YVO3 (Pnma) by r2SCAN+U+rVV10 → E_f -3.3 eV/atom
Sr2CaAsN (Imma) by r2SCAN+rVV10 → E_f -1.2 eV/atom
ZrCoGa (P-62m) by r2SCAN → E_f -0.5 eV/atom
La11V4O26 (P-1) by r2SCAN → E_f -3.5 eV/atom
sulfohalite (Na6(SO4)2ClF) by r2SCAN → E_f -2.1 eV/atom
In2Cr3O8 (C2/m) by HSE06 → E_f -1.9 eV/atom
MnSn(PO4)2 (C2/m) by r2SCAN+U → E_f -2.3 eV/atom
Cs2CoO3 (Cmce) by r2SCAN → E_f -1.5 eV/atom
Cs2AgF4 (Cmce) by r2SCAN → E_f -2.3 eV/atom
ZrMnPt6 (P4/mmm) by r2SCAN → E_f -0.8 eV/atom
Zr4Co2In4Sn (P2/m) by r2SCAN → E_f -0.4 eV/atom
Th4Ge3Se (I4/mmm) by r2SCAN → E_f -1.2 eV/atom
FeAlF5 (Immm) by r2SCAN+U → E_f -3.3 eV/atom
BaInO3 (Pm-3m) by r2SCAN → E_f -2.0 eV/atom
orthorhombic CaZrO3 (Pnma) by HSE06 → E_f -3.4 eV/atom [experiment: formation enthalpy = -1765.2 kJ/mol (298 K)]
CaW2O6 (Pnma) by HSE06 → E_f -2.3 eV/atom